1. rhombohedral ordered Hg0.5Cd0.5Te0.5Se0.5 [No. 160]: r2SCANh calculated direct band gap 0.45 eV, D_calc 6.76 g/cc, energy relative to competing phases 41 meV atom⁻¹
2. monoclinic CuNb3O8 [No. 14]: r2SCAN heat of formation -2.57 eV/atom
3. monoclinic HfMoSb4 [No. 8]: HSE06+D3 V/N 21.4 Å³/atom
4. Ti3Cu2 [I4/mmm], interstitial Mg: r2SCAN (remark: with the framework broken) binding energy E_b of one inserted Mg atom -2.82 eV
5. cubic TaNiAl [No. 216]: r2SCAN magnetic moment 0.00 μB per atom
6. rhombohedral Ga3VO7 [No. 160]: r2SCAN equilibrium crystal shape (ECS) flatness 1
7. tetragonal Mg4TcIn8Sn3As16 [No. 119]: r2SCAN+rVV10 B_0 59 GPa
8. tetragonal Sr8BiAl11O24Se2 (101) surface [No. 81]: r2SCAN (remark: may be polar) specific surface energy 1.09 J m⁻²
9. hexagonal CaNi2Zn3 [No. 191]: r2SCAN+rVV10 B_0 103 GPa
10. Ti3P-type Ta3Si (100) surface: r2SCAN specific surface energy 2.94 J m⁻²
11. TiTcN2 [Pmmn], neutral N vacancy, N-rich: r2SCAN E_f 0.47 eV
12. karrooite (MgTi2O5), chromium replacing magnesium: the study of a defect in HSE06 (with r2SCAN's lattice and size correction) HSE06 donor charge transition level below the conduction band minimum 0.42 eV, HSE06 energy separation between the deepest defect level and the nearest band edge 1.98 eV
13. double perovskite Cs2BiCuCl6 [Fm-3m]: r2SCAN+rVV10 heat of formation -1.62 eV/atom
14. monoclinic Li4Ca3Si2N6 (001) surface [No. 12]: r2SCAN (remark: may be polar) specific surface energy 1.43 J m⁻²
15. orthorhombic CdAsP [No. 33]: HSE06 calculated band gap 1.85 eV
16. orthorhombic Ca2BiMnO6 [No. 36]: r2SCAN V/N 14.5 Å³/atom
17. rhombohedral Cd3GaSbTe3 [No. 160]: r2SCAN+rVV10 magnetic moment 0.00 μB per atom
18. triclinic CoIn24Si11S36 [No. 1]: r2SCAN+rVV10 D_calc 3.96 g/cc, energy relative to competing phases 119 meV atom⁻¹, cohesive energy of the solid 3.78 eV/atom
19. rhombohedral GaCrO3 [No. 148], start: r²SCAN: spin-polarised G₀W₀@r2SCAN (with r2SCAN+U's spin-orbit coupling added) E_g (r²SCAN+G₀W₀+SOC) 4.47 eV, CBM spin splitting (G0W0+SOC, r²SCAN starting point) 0.00 eV, spin-orbit-corrected offset of the lowest empty d level above E_C in single-shot GW starting from r2SCAN 0.00 eV
20. ullmannite-type PdSbTe: r2SCAN+rVV10 D_calc 8.31 g/cc, energy relative to competing phases -33 meV atom⁻¹, cohesive energy of the solid 3.63 eV/atom, total density of states (TDOS) at E_F 0.43 per eV per atom
21. alpha-Pt2Si, nitrogen in an interstitial position: r2SCAN binding energy E_b of one inserted N atom -3.22 eV, volume occupied by a single inserted N atom 7.3 Å³, N-induced change in net cell magnetic moment (one atom added) 0.00 Bohr magnetons
22. LaY7Cr8Te8O48 [P-1], (10-1-2) surface: r2SCAN+U (remark: may be polar) specific surface energy 1.33 J m⁻²
23. monoclinic Gd2Mo3O12 [No. 15]: r2SCAN, with HSE06's ε∞ highest Γ-point phonon frequency including LO–TO splitting 963 cm⁻¹
24. triclinic NaAg15Ga16Se24S8 [No. 1]: HSE06 calculated band gap including spin-orbit coupling 1.62 eV, D_calc 5.23 g/cc, energy relative to competing phases 6 meV atom⁻¹